Calculated properties

## BGa2Ni6 (Fm-3m)
r2SCAN results
remark: metallic, and in good metals electrons carry most of the heat
bulk over shear modulus: 3.48
longitudinal sound speed: 5.69 km/s
transverse sound speed: 2.59 km/s
mean sound speed: 2.92 km/s
Debye temperature: 394 K
minimum lattice thermal conductivity: 1.2 W/(m K)

## CrIrTe (Cmcm)
r2SCAN+rVV10 results
remark: metallic, and in good metals electrons carry most of the heat
bulk over shear modulus: 1.26
longitudinal sound speed: 3.24 km/s
transverse sound speed: 2.01 km/s
mean sound speed: 2.22 km/s
Debye temperature: 241 K
minimum lattice thermal conductivity: 0.54 W/(m K)